* monoclinic Co8NbTi3 [Cm, monoclinic]: r2SCAN+SOC density of states within about 0.4 eV of the Fermi energy 1.337 states/eV per atom
* hexagonal CoFeSi [P-62m, hexagonal]: DFT (r2SCAN) K0 204 GPa
* tetragonal Hf3P(1 1 0) surface [I-4, tetragonal], film thickness 15.0 Å: MGGAC density of states within about 0.2 eV of the Fermi energy 0.658 states/eV per atom
* monoclinic GaAl3In6P10 [C2, monoclinic]: DFT (r2SCAN) electron band mass 0.16 m0
* tetragonal Hg2PoTe [P4/mmm, tetragonal], Ag on the Po site, substitution level 1/8: optB88-vdW density of states within about 0.4 eV of the Fermi energy 0.526 states/eV per atom
* PtNi5Al6 [Cmmm], (010) surface, 6.2 Å film: hybrid DFT (HSE06) density of states within about 0.2 eV of the Fermi energy 0.317 states/eV per atom
* orthorhombic Ga5NiPdSr [Imm2, orthorhombic]: DFT (r2SCAN) ΔEf -0.51 eV/atom
* monoclinic In5ZnTe8 [C2, monoclinic], neutral Te vacancy (site 2 of 4), supercell of 28 atoms: DFT (r2SCAN) mean outward relaxation of the nearest neighbours around the defect -0.602 Å, maximum host-atom displacement 1.160 Å